DFT results

Compound & System & Functional & Remark & Result \\
\hline
amorphous SiO2 of ordinary density, built by bond switching & reaction Si-O + HBr → Si-Br + H-O of one molecule with one Si-O bond, at one 1.6 Å bond picked as typical, with the attacked Si bonded to 4 O, and the leaving O to 2 Si at an angle of 147° to the bond, at the transition state & r2SCAN+rVV10 & the glass is a bond-switching model; the highest of 3 saddles; the attacked bond doesn't fully break; a higher saddle may lie on the way & Bader effective charge of the Si being attacked 3.26 e; Bader charge q(O) of the leaving atom -1.55 e; Bader charge of the bromine from the molecule -0.74 e; QTAIM charge of the transferred H atom 0.68 e \\
baddeleyite (zirconium dioxide) & complex formed by Nb replacing Zr and Ga replacing Zr (NbZr–GaZr), charge -1, spin 1/2, about C1 symmetry, nucleus: O with 1 Nb at 1.99 Å, 1 Zr at 2.03 Å and 1 Ga at 2.09 Å, 1.99 Å from the atom with the most spin & r2SCAN on HSE06 geometries & in a test radical the isotropic part was over 25% off the all-electron value & ¹⁷O isotropic hyperfine coupling constant 1.46 MHz; electron–nuclear dipolar coupling constant T for ¹⁷O (A∥ = A_iso + 2T) -2.47 MHz \\